DFT results

compound; space group; theory; remark; result
ordered BeGe0.5Si0.5N2; No. 82; r2SCAN; signs depend on the cell's orientation; "second-harmonic coefficient (d14) -2.81 pm/V; second-harmonic coefficient (d31) -0.34 pm/V"
4H-ZnSe; P63mc; r2SCAN; signs depend on the cell's orientation; "second-harmonic coefficient (d33) 25.4 pm/V; second-harmonic coefficient (d31) -11.5 pm/V"
Mg4Te3S; Pmm2; r2SCAN; signs depend on the cell's orientation; "second-harmonic coefficient (d31) 7.19 pm/V; second-harmonic coefficient (d32) -6.59 pm/V; second-harmonic coefficient (d33) 0.20 pm/V"
C6H15BrN3NaO3; No. 159; r2SCAN; signs depend on the cell's orientation; "second-harmonic coefficient (d33) -0.63 pm/V; second-harmonic coefficient (d11) 0.35 pm/V; second-harmonic coefficient (d31) -0.10 pm/V"